Simulation summary

formula; system; functional; remark; energy change per molecule on reaction of the gas with the uncoated surface (negative if energy is released) [eV]
bare θ-TaN(0001), ending in Ta; ordered monolayer of the thiol C4H10S (R-SH → RS* + ½ H2, R = butyl), 3.84 molecules per nm², 2 per cell; BEEF-vdW on rev-vdW-DF2 geometries; "not checked against measurements; the uncoated surface has a lower, rebuilt form"; -2.74